First-principles data

Ru at the Σ3 (111)[1-10] STGB in bcc W, sitting substitutionally on W positions, solute excess counted as 5.75 solute atoms per nm² by PBEsol + Landauer transport (remark: the same calculation in r2SCAN missed its lab check on pure metals' clean boundaries; may not be converged) => segregation-induced change in GB specific resistance 0.64 fΩ m², specific resistance (resistance × area) 2.05 fΩ m², average electron reflection coefficient 65.5 %, area-normalised Landauer conductance, G/A 0.3203 ×10¹⁵ S/m²
W impurity in the coherent twin boundary (Σ3 [1-10](111) symmetric tilt) of FCC Ir, sitting substitutionally on Ir positions, solute excess counted as 5.21 solute atoms per nm² by PBEsol+SOC + Landauer transport (remark: the same calculation in r2SCAN missed its lab check on pure metals' clean boundaries; may not be converged) => segregation-induced change in GB specific resistance 0.315 fΩ m², specific resistance (resistance × area) 0.452 fΩ m², average electron reflection coefficient 45.1 %, area-normalised Landauer conductance, G/A 0.9973 ×10¹⁵ S/m²
fcc Cu Σ27 (115)[1-10] STGB with Ru, sitting substitutionally on Cu positions, solute excess counted as 3.01 solute atoms per nm² by PBEsol + Landauer transport (remark: the same calculation in r2SCAN missed its lab check on pure metals' clean boundaries; may depend on the cell's size; may not be converged) => segregation-induced change in GB specific resistance 0.191 fΩ m², specific resistance (resistance × area) 0.312 fΩ m², average electron reflection coefficient 26.1 %, area-normalised Landauer conductance, G/A 0.8365 ×10¹⁵ S/m²
W at the Σ3(112)[1-10] symmetric tilt GB in fcc Rh, sitting substitutionally on Rh positions, solute excess counted as 5.65 solute atoms per nm² by r2SCAN + Landauer transport (remark: this method missed its lab check on pure metals' clean boundaries; the solute hardly binds there; the solute's site lies off the boundary plane; may not be converged) => segregation-induced change in GB specific resistance 0.214 fΩ m², specific resistance (resistance × area) 0.582 fΩ m², average electron reflection coefficient 57.4 %, area-normalised Landauer conductance, G/A 0.9867 ×10¹⁵ S/m²